First-principles data

At the PBEsol level, the (010) surface of LaAsP [P21/c] (13.4 Å film) (remark: doubtful) shows a work function of 3.46 eV.
At the HSEsol level, the (100) face of Hf2CoGe2 [P4/mbm, tetragonal] (slab thickness = 12.4 Å) shows a work function of 3.86 eV.
According to PBEsol, a slab cut parallel to the (11-20) plane of Ba2AgSi (ca. 9 Å thick, in the ordered crystal's own setting, outermost Ag sites occupied by Zn) has a work function of 2.60 eV.
According to PBEsol, the (10-11) surface of Co [P6/mmm] (9.8 Å film) has a work function of 5.03 eV. Experimentally, Co (phase not stated) has a work function of 5 eV (clean surface in vacuum).